Calculated properties

C15H13BrN2 (space group P-1) by r²SCAN+rVV10 shifted to the HSE06 gap -> refractive index at long wavelengths 1.87, electronic permittivity 3.48, refractive index at 589 nm 1.94, birefringence at long wavelengths 0.532, birefringence at 589 nm 0.638, Abbe number 15
hafnium platinum silicide HfPtSi (space group F-43m) by r²SCAN shifted to the HSE06 gap -> refractive index at long wavelengths 3.65, electronic permittivity 13.3, refractive index at 589 nm 4.21, onset of direct absorption at 1 per μm 2.81 eV, computed onset above band gap 1.12 eV, onset of direct absorption at 10 per μm 2.90 eV
BaS3O9 (space group P2_1) by r²SCAN shifted to the HSE06 gap -> refractive index at long wavelengths 1.60, electronic permittivity 2.57, refractive index at 589 nm 1.62, birefringence at long wavelengths 0.065, birefringence at 589 nm 0.070, Abbe number 53
UOI3 (space group C2/m) by r²SCAN+rVV10 shifted to the HSE06 gap -> refractive index at long wavelengths 2.51, electronic permittivity 6.29, refractive index at 589 nm 2.99, birefringence at long wavelengths 0.332, birefringence at 589 nm 0.592, onset of direct absorption at 1 per μm 1.47 eV
K4MnF6 (space group R-3c) by r²SCAN+U shifted to the HSE06 gap -> refractive index at long wavelengths 1.42, electronic permittivity 2.03, refractive index at 589 nm 1.43, birefringence at long wavelengths 0.006, birefringence at 589 nm 0.006, Abbe number 88
potassium europium iron hydride KEuFeH6 (space group F-43m) by r²SCAN shifted to the HSE06 gap -> refractive index at long wavelengths 2.15, electronic permittivity 4.64, refractive index at 589 nm 2.94, onset of direct absorption at 1 per μm 2.26 eV, computed onset above band gap 0.19 eV, onset of direct absorption at 10 per μm 2.28 eV
lead hafnium fluoride PbHfF6 (space group Cmme) by r²SCAN shifted to the HSE06 gap -> refractive index at long wavelengths 1.68, electronic permittivity 2.82, refractive index at 589 nm 1.70, birefringence at long wavelengths 0.011, birefringence at 589 nm 0.011, Abbe number 55
Cu3B2P2O9(HPO4)(OH)2 (space group Cc) by r²SCAN shifted to the HSE06 gap -> refractive index at long wavelengths 1.68, electronic permittivity 2.83, refractive index at 589 nm 1.70, birefringence at long wavelengths 0.110, birefringence at 589 nm 0.128, Abbe number 38
magnesium vanadium selenide MgV2Se4 (space group C2/m) by r²SCAN shifted to the HSE06 gap -> refractive index at long wavelengths 3.16, electronic permittivity 9.98, refractive index at 589 nm 3.51, birefringence at long wavelengths 0.470, birefringence at 589 nm 1.379, onset of direct absorption at 1 per μm 1.46 eV
V3OF11 (space group Pc) by r²SCAN+U+rVV10 shifted to the HSE06 gap -> refractive index at long wavelengths 1.75, electronic permittivity 3.08, refractive index at 589 nm 1.79, birefringence at long wavelengths 0.147, birefringence at 589 nm 0.156, Abbe number 29
potassium phosphide KP5 (space group Pmc2_1) by r²SCAN+rVV10 shifted to the HSE06 gap -> refractive index at long wavelengths 2.72, electronic permittivity 7.39, refractive index at 589 nm 3.15, birefringence at long wavelengths 0.327, birefringence at 589 nm 0.749, onset of direct absorption at 1 per μm 2.03 eV
cesium mercury telluride Cs2HgTe2 (space group I4/mmm) by r²SCAN+rVV10 shifted to the HSE06 gap -> refractive index at long wavelengths 2.01, electronic permittivity 4.04, refractive index at 589 nm 2.15, birefringence at long wavelengths 0.561, birefringence at 589 nm 0.745, onset of direct absorption at 1 per μm 2.96 eV
Zr3Pd4Sb4 (space group I-42m) by r²SCAN shifted to the HSE06 gap -> refractive index at long wavelengths 4.04, electronic permittivity 16.4, refractive index at 589 nm 5.67, birefringence at long wavelengths 0.019, birefringence at 589 nm 0.483, onset of direct absorption at 1 per μm 1.44 eV
strontium lead cadmium chloride SrPb2CdCl8 (space group P2/m) by r²SCAN+rVV10 shifted to the HSE06 gap -> refractive index at long wavelengths 1.89, electronic permittivity 3.59, refractive index at 589 nm 1.95, birefringence at long wavelengths 0.038, birefringence at 589 nm 0.041, Abbe number 24
C16H24CoN6O12 (space group P-1) by r²SCAN+rVV10 shifted to the HSE06 gap -> refractive index at long wavelengths 1.64, electronic permittivity 2.70, refractive index at 589 nm 1.67, birefringence at long wavelengths 0.315, birefringence at 589 nm 0.340, Abbe number 38
C10H16Cl2N4O8 (space group P-1) by r²SCAN+rVV10 shifted to the HSE06 gap -> refractive index at long wavelengths 1.65, electronic permittivity 2.72, refractive index at 589 nm 1.67, birefringence at long wavelengths 0.165, birefringence at 589 nm 0.176, Abbe number 49